Calculated properties

PBEsol ΔSCF on r²SCAN+rVV10 geometries predicts that a surface Ti atom (bonded to 9 Ti, and to O and C of the adsorbate; level with the adsorbate-free surface's top heavy atom; one of 3 alike) beside reacted acetic acid (split into C2H3O (on Ti) and OH (on Ti)) on bare Ti(0001) (coverage 0.84 per nm²) (remark: its lab check passed, but had no case like this; other products may be lower) has a Ti 2p3/2 BE (vs. EF, one-point calibration to experiment) of 453.73 eV and a ΔBE(Ti 2p3/2) vs. the substrate peak of 0.00 eV.

HSE06 ΔSCF on r²SCAN+rVV10 geometries predicts that a surface Ti atom (bonded to 5 O, and to F of the adsorbate; 0.4 Å below the adsorbate-free surface's top heavy atom; one of 2 alike) beside reacted XeF2 (split into Xe (with no bond to the surface) and 2 × F (on Ti)) on bare anatase TiO2(101) (coverage 0.86 per nm²) (remark: its lab check passed, but had no case like this; its calibration, in a metal, may not carry over; other products may be lower; less sure, as electrons probably drifted into a level that the hole pulls down; less sure for a transition metal in a compound) has a BE(Ti 2p3/2) relative to E_vac of the surface prior to adsorption (single-line experimental calibration) of 463.76 eV.

r²SCAN ΔSCF on r²SCAN+rVV10 geometries predicts that a surface Ti atom (bonded to 5 N, and to O of the adsorbate; 0.2 Å above the adsorbate-free surface's top heavy atom) beside intact adsorbed HCHO on clean TiN(100) slab (θ = 0.86 nm⁻²) (remark: its lab check passed, but had no case like this; its calibration, in a metal, may not carry over) has a Ti 2p3/2 BE (vs. EF, one-point calibration to experiment) of 455.48 eV.

r²SCAN ΔSCF on r²SCAN+rVV10 geometries gives a Ti atom (bonded to 4 I, and to 2 Si and 2 Ti of the surface) of intact adsorbed TiI4 on bare C54-TiSi2(001) (coverage 0.64 per nm²) (remark: its lab check passed, but had no case like this; the thin slab distorts; the surface is metastable, as it has a lower form; partly dissociated, with a bond stretched by over 18%; its calibration, in a metal, may not carry over; less sure for a transition metal in a compound) a Ti 2p3/2 BE (vs. EF, one-point calibration to experiment) of 454.30 eV.

PBEsol ΔSCF on r²SCAN geometries predicts that a Ti atom (bonded to 4 N at 1.93 to 2.19 Å and 1 C at 2.08 Å; bonded to the added C; 0.3 Å into the electrode from the electrode's outer plane) at C on O's site (1.0 Å outside the electrode's outer plane) in a stack of TiN(001)/m-HfO2(010)/TiN(001) stack with 7.5 extra O atoms per nm² (remark: atoms' shifts narrowly missed their lab check; one small model of the interface; includes a wider rearrangement of the stack; atoms move off their sites) has a Fermi-level-referenced Ti 2p3/2 binding energy (calibrated with one measured line) of 455.70 eV, a Ti 2p core-level shift relative to the mean binding energy inside the defect-free electrode of 0.12 eV, a ΔE_init(Ti 2p) relative to the mean binding energy inside the electrode of the defect-free cell of -0.15 eV and a Ti 2p BE shift due to core-hole screening, relative to the mean line inside the electrode with the defect absent of 0.27 eV.